r2SCAN ΔSCF on r2SCAN+rVV10 geometries run on α-cristobalite SiO2(101) with 4.9 Si-CH3 per nm², N atom (in N2O; bonded to N, and to C of the surface) of reacted N2O (turned into CH3N2O (with CH3 from the slab, on Si)), coverage 0.61 per nm² (remark: its lab check passed, but had no case like this; other products may be lower; less sure, as electrons probably drifted into a level that the hole pulls down) finished: core-level N 1s binding energy (from the vacuum level of the adsorbate-free surface, calibrated to one measured line) = 405.70 eV
one-shot HSE06 on r2SCAN+rVV10 orbitals and geometries run on unsupported 2-cation-layer HfO₂ (100) slab cleaved from the monoclinic P21/c phase, before adsorption (remark: not checked against measurements; the k-mesh can miss a band edge) finished: ionisation energy (mean of both faces) = 8.38 eV, electron affinity (mean of both faces) = 3.07 eV, calculated band gap (counting any surface states) = 5.31 eV
harmonic transition-state theory on r2SCAN+rVV10//rev-vdW-DF2 run on bimolecular surface reaction of WCl₆ and SiH₃ adsorbates to WCl₅ and SiH₃Cl adsorbates on the (110) face of tungsten (remark: the same calculation in rev-vdW-DF2 missed its lab check on barriers; close to its periodic image, so may depend on the cell's size; only an estimate, as no saddle converged; further bonds break past the saddle) finished: log10 of the forward rate constant in s⁻¹ (200 °C, per site at unit coverages) = 9.3, log10 of the forward rate constant in s⁻¹ (300 °C, per site at unit coverages) = 9.9, log10 of the forward rate constant in s⁻¹ (400 °C, per site at unit coverages) = 10.3, log10 of the backward rate constant in s⁻¹ (300 °C, per site at unit coverages) = -18.2
transition-state theory on rev-vdW-DF2//r2SCAN+rVV10 run on uncovered Ru(0001) surface, reaction C5H5* → C5H4* + H* (ligand's decomposition on a metal; following CpH → C5H5* + H), 1.01 nm² surface cell finished: log10 of the rate constant of crossing the barrier in s⁻¹ (100 °C) = 2.8, log10 of the rate constant of crossing the barrier in s⁻¹ (200 °C) = 4.9, log10 of the rate constant of crossing the barrier in s⁻¹ (300 °C) = 6.4, log10 of the rate constant of crossing the barrier in s⁻¹ (400 °C) = 7.4
RPBE on r2SCAN geometries run on CuAl₂ (copper dialuminide) in I4/mcm, copper-site magnesium (Mg_Cu) (remark: not checked against measurements) finished: solution energy (against bulk Mg and bulk Cu) = 1.48 eV
HSE06 on r2SCAN geometries run on InGaZnO₄ (amorphous, low density, 5.24 g/cm³), In atom (neighbours O at 2.05, 2.08, 2.08 and 2.21 Å; nearest metal Ga at 3.08 Å; 2.44 Å from the defect) at an O vacancy (charge +1; the missing O was bonded to 2 In and 1 Ga; nearest metals Ga at 1.8 Å, In at 2.3 Å, In at 2.4 Å, Ga at 3.2 Å and In at 3.4 Å) (remark: a learned potential made the glass; this form is never the stable one in HSE06) finished: net s spin on the atom (in its PAW sphere) = 0.005 electrons, net p spin on the atom (in its PAW sphere) = 0.003 electrons, net d spin on the atom (in its PAW sphere) = 0.003 electrons
HSE06 run on 4H-SiC in P63mc, Zn on Si's site, 4H polytype, charge -1, spin 1/2, on the hexagonal site of Si, about Cs symmetry, nucleus: C with 3 Si at 1.85 to 1.86 Å and 1 Zn at 2.17 Å, with the most spin finished: isotropic ¹³C hyperfine coupling a = 52.6 MHz, axial ¹³C hyperfine coupling b (A∥ = a + 2b) = 45.4 MHz, net spin on the atom (in its Voronoi cell) = 0.482 electrons, net s spin on the atom (in its PAW sphere) = 0.016 electrons, net p spin on the atom (in its PAW sphere) = 0.258 electrons
transition-state theory on r2SCAN+rVV10 run on bare Mo(110) slab, reaction [C6H5N]H* + AlEt3 → [C6H5N]AlEt2* + C2H6 (AlEt3 = triethylaluminium) at a full inhibitor layer of aniline (bound by aniline → C6H6N* + ½ H2; 2.6 per nm²), in-plane cell area 1.54 nm², pressure of the gas 10 Pa (remark: not checked against measurements; with estimated vibrations) finished: log10 of the rate constant of desorption of the gaseous product in s⁻¹ (250 °C) = 12.1, log10 of the reaction probability per collision (250 °C) = -6.5
r2SCAN ΔSCF on r2SCAN+rVV10 geometries run on Si(100)-2×1 surface saturated with H–Si–Si–OH dimers, all oriented the same way within a row, C atom (in C2H6N; bonded to 3 H and N; one of 2 alike) of reacted Sn(NMe2)4 (split into C6H19N3Sn (with H from the slab, on Si) and C2H6N (on Si)), θ = 0.85 nm⁻² (remark: not checked against measurements; other products may be lower) finished: core-level C 1s binding-energy shift (relative to C bonded to 3 H and N in gaseous Sn(NMe2)4) = -0.99 eV, initial-state part of the C 1s shift (relative to C bonded to 3 H and N in gaseous Sn(NMe2)4) = 0.68 eV, final-state (screening) part of the C 1s shift (relative to C bonded to 3 H and N in gaseous Sn(NMe2)4) = -1.67 eV
HSE06 ΔSCF on r2SCAN+rVV10 geometries run on hydroxylated α-Al2O3(0001), with 15.3 bridging OH per nm², surface O atom (bonded to H and 2 Al, and to Hf of the adsorbate; donating 2 H bonds to O; level with the adsorbate-free surface's top heavy atom) beside the adsorbed product of the step O-Hf(NEtMe)3* + H2O → O-Hf(NEtMe)2(OH)* + HNEtMe (earlier: Hf(NEtMe)4 binds at O-H and loses NEtMe as HNEtMe), coverage 0.73 per nm² (remark: its lab check passed, but had no case like this; the product may have lower forms) finished: core-level O 1s binding energy (from the vacuum level of the adsorbate-free surface, calibrated to one measured line) = 535.61 eV, core-level O 1s binding-energy shift (relative to the substrate's own line) = 1.46 eV
ωB97X-D3(BJ) run on gaseous BH2⁻, triplet, anion of: boron dihydride (remark: a ground state's spin is unsure) finished: harmonic wavenumber (mode 1 of 3 in ascending order) = 937 cm-1, harmonic wavenumber (mode 2 of 3 in ascending order) = 2461 cm-1, harmonic wavenumber (mode 3 of 3 in ascending order) = 2608 cm-1
RPBE run on a 6-atom Mn cluster on bare TiN(111), ending in Ti, lowest form found, unreacted with the surface (remark: the same calculation in r2SCAN+rVV10 missed its lab check; a larger cell may hold a lower, longer shape; the slab's magnetism may be an artefact) finished: binding energy per atom against free atoms (positive if bound) = 3.05 eV, energy to split into adsorbed clusters of 4 and 2 atoms = 0.97 eV, energy to split into adsorbed clusters of 3 and 3 atoms = 0.50 eV
RPBE + a Boltzmann size-effect model run on θ-tantalum nitride, no grain boundaries, completely diffuse surface scattering, orientation average (remark: not checked against measurements; its bulk resistivity comes from a calculation that missed its lab check) finished: square-wire resistivity at 295 K (5 nm wide) = 474 μΩ cm, square-wire resistivity at 295 K (10 nm wide) = 261 μΩ cm, square-wire resistivity at 295 K (20 nm wide) = 152 μΩ cm, square-wire resistivity at 295 K (50 nm wide) = 83.2 μΩ cm
PBEsol + non-self-consistent spin-orbit coupling on rescaled r2SCAN geometries run on Ir (iridium) in Fm3̄m, isolated 0.77 nm thick (100) slab, 4-atomic-layer slab, ordered H adsorption on the top side at a coverage of 6.7 × 10¹⁴ atoms/cm² finished: density of states at the Fermi level (per atom of the conductor) = 1.27 states/(eV atom)
PBEsol run on H:Si₀.₅Ge₀.₅(100)-2×1 with both atoms of every dimer singly H-terminated, band of the Hf-Si stretch of Si bonded to three Ge and Hf (mixed with the motion of the slab's own bonds; Hf-Cl stretch of Cl bonded to Hf; one mode per cell) at the reacting site after the step Si-H* + HfCl4 → Si-HfCl3* + HCl, cell area 1.2 nm² (remark: one random arrangement of the alloy; the product may have lower forms; less sure, as it couples to atoms that were held) finished: harmonic wavenumber = 378 cm-1
r2SCAN+rVV10//rev-vdW-DF2 run on reaction 13 CoSi2(s) + Co(acac)2(g) → 14 CoSi(s) + 2 SiO2(s) + 10 SiC(s) + 7 H2(g), acac: acetylacetonate (remark: this method missed its lab check, putting depositions too far uphill) finished: electronic reaction energy = -13.36 eV, reaction free energy with each gas at 1 bar (200 °C) = -16.95 eV, reaction free energy with each gas at 1 bar (300 °C) = -17.39 eV, reaction free energy with each gas at 1 bar (400 °C) = -17.83 eV
transition-state theory on RPBE with r2SCAN+rVV10's prefactor run on single Co adatom on the Cu(100) surface whose outermost layer is one-quarter Si (remark: not checked against measurements; the adatom is metastable, as it's lower once it enters or rearranges the surface; the added element's arrangement is assumed; the prefactor is assumed, and may be tenfold off; only a scale, as the barrier is under 3 kT) finished: rate per path of exchange with a surface atom (25 °C) = 9e+11 s⁻¹, rate per path of exchange with a surface atom (100 °C) = 1.3e+12 s⁻¹, rate per path of exchange with a surface atom (250 °C) = 1.9e+12 s⁻¹, rate per path of exchange with a surface atom (400 °C) = 2.3e+12 s⁻¹
r²SCAN run on amorphous In-Ga-Zn oxide (In:Ga:Zn = 10:1:1), In atom (bonded to 5 O; 2.71 Å from the defect) at interstitial H (charge +1; as a hydroxyl; nearest metals In at 2.6 Å, In at 2.7 Å, In at 2.7 Å, Ga at 2.9 Å and In at 3.0 Å) (remark: such values missed their lab check, which had only other elements; a learned potential made the glass) finished: quadrupole coupling C_Q of ¹¹⁵In = -192 MHz, field-gradient asymmetry η = 0.66
transition-state theory on HSE06-D3(BJ)//r2SCAN+rVV10 run on hydroxylated ZrO₂(1̄11) in the monoclinic phase, with 4.5 bridging OH/nm², reaction O-[C3H9Si]* + Hf(NMe2)4 → O-Hf(NMe2)3* + [C3H9Si]NMe2 (Hf(NMe2)4 = tetrakis(dimethylamido)hafnium) at a full inhibitor layer of (dimethylamino)trimethylsilane (bound by SiMe3(NMe2) + H* → SiC3H9* + C2H7N; 3.0 per nm²), less one molecule per cell,, in-plane cell area 1.33 nm², pressure of the gas 10 Pa (remark: not checked against measurements; from a constrained structure, not a true saddle; with estimated vibrations) finished: log10 of the rate constant of the reaction from the adsorbed state in s⁻¹ (250 °C) = -5.4